Simulation summary

formula; space group; case; method; remark; effective phonon energy (charge +1, along the +1/0 configuration coordinate) [meV]; relaxation energy (charge 0, from the geometry of charge +1) [eV]; Huang Rhys factor (charge 0, from the geometry of charge +1); effective phonon energy (charge 0, along the +1/0 configuration coordinate) [meV]; emission width at 0 K (electron capture at charge +1) [eV]
monoclinic HfO₂; P2₁/c; complex formed by substitutional scandium on the hafnium site and a hydrogen interstitial defect, N↑ − N↓ equivalent to 1 μB at q = +1 and 0 μB at q = 0; HISS; such values missed their lab check; 27; 1.48; 45; 29; 0.55